{"compound": "hafnium titanium oxide HfTiO4", "space_group": "Pmma, No. 51", "system": "(2,2) superlattice", "method": "DFT-PBE", "orientationally averaged electronic relative permittivity ε_r,∞": 5.297}